Simulation summary

Crystal & Space group & Case & Theory & Lattice parameter along the a axis [Å] & Unit-cell parameter b [Å] & Lattice constant c [Å] & Doped-site bond distance d$_{avg}$, averaged over the 4 nearest neighbours [Å] & Volume change per atom [%] \\
\hline
In$_{2}$Ga$_{3}$AlAs$_{6}$ & Pmm2, #25 & $\mathrm{Sn_{As}}$ (site 4 of 4), on 1 of 12 sublattice sites & DFT-r2SCAN & 4.078 & 12.48 & 5.909 & 2.676 & 1.951 \\